Task: estimate the HSE06 on r2SCAN geometries result for Nb-doped α-Ga2O3 (R-3c) with 3.12% of the Ga sites substituted (1.3×10²¹ cm⁻³) (neutral dopants in a periodic supercell, undoped r2SCAN lattice parameters, without SOC) (remark: not checked against measurements).
Answer: share of the conduction band edge on Nb 0.3 % and spin splitting of the conduction band edge (minority minus majority) 0.018 eV